Calculated properties

[r²SCAN+SOC] Ti₂Co₃Ge (P6₃/mmc, no. 194), Al_Ge defect, 1 of 6 replaced (remark: doubtful: it includes the strain energy of another functional's geometry): ΔE_sub = 0.28 eV
[MACE-MPA-0+D3(BJ) (machine-learned potential)] CdHgSSe (Cm, no. 8), Bi_S defect (site 1 of 4), 1 of 8 replaced: ΔE_sub = 1.76 eV